At the HSE06 on r2SCAN geometries level, a Zn atom (with a share of the trapped electrons; neighbours O at 1.94, 1.95 and 1.99 Å; nearest metal Zn at 2.58 Å; 2.07 Å from the defect) at an O vacancy (charge 0; the missing O was bonded to 4 Zn; nearest metals Zn at 1.5 Å, Zn at 1.7 Å, Zn at 2.0 Å, Zn at 2.1 Å and Zn at 2.8 Å) in amorphous Ga-Zn mixed oxide with a molar Ga-to-Zn ratio of 1:5 (remark: such values missed their lab check; a learned potential made the glass) shows a quadrupole coupling C_Q of ⁶⁷Zn of 21.4 MHz and a field-gradient asymmetry η of 0.45. According to HSE06 on r2SCAN geometries, a Zn atom (bonded to 4 O; 3.92 Å from the defect) at an O vacancy (charge 0; the missing O was bonded to 1 In, 1 Ga and 2 Zn; nearest metals Ga at 1.7 Å, Zn at 1.7 Å, In at 2.6 Å, Zn at 2.8 Å and Ga at 3.7 Å) in amorphous InGaZnO4 (cooled at 3 K/ps) (remark: such values missed their lab check; a learned potential made the glass) has a quadrupole coupling C_Q of ⁶⁷Zn of 23.1 MHz. According to LAK on r2SCAN geometries, a Zn atom (bonded to 4 O; 3.80 Å from the defect) at an O vacancy holding one H (charge +1; as H on metal; the missing O was bonded to 1 In and 3 Zn; nearest metals Zn at 1.9 Å, Zn at 1.9 Å, Zn at 1.9 Å, In at 2.4 Å and Zn at 3.4 Å) in amorphous In-Ga-Zn oxide (In:Ga:Zn = 1:1:4) (remark: such values missed their lab check; a learned potential made the glass) has a quadrupole coupling C_Q of ⁶⁷Zn of -13.6 MHz. At the DFT (r2SCAN) level, a Zn atom (bonded to 4 O; 3.57 Å from the defect) at an O vacancy holding one H (charge +1; as H on metal; the missing O was bonded to 1 In and 2 Ga; nearest metals In at 1.9 Å, Ga at 2.4 Å, Ga at 2.7 Å, Zn at 3.2 Å and Zn at 3.3 Å) in a-In–Ga–Zn–O with cation ratio In:Ga:Zn = 2:1:1 (remark: such values missed their lab check; a learned potential made the glass; the sign means little, as η is near 1) shows a quadrupole coupling C_Q of ⁶⁷Zn of -21.0 MHz and a field-gradient asymmetry η of 0.90.